| Crystal | Case | Functional | Remark | Magnitude of the change on doping in the vacuum-level step [eV] |
|---|---|---|---|---|
| substrate-free ZrO2 film 6 cation layers thick, cut parallel to the (-111) plane of the monoclinic P21/c crystal | with 2 H2O taken up on each face, doped with 2 N for O and 1 O vacancy per 44 Å² cell, dopants in the middle layers | LDA on r2SCAN+rVV10 geometries | not checked against measurements; sensitive to the arrangement of H | 0.20 |